First-principles data

With r2SCAN + dilute-defect thermodynamics, we obtain for Al2La (#227) (0.2 at.% excess Al) (remark: this method missed its lab check on diffusion in compounds; a lower path may exist) a Q_eff (300 °C, La interstitial, formation + migration) of 7.19 eV.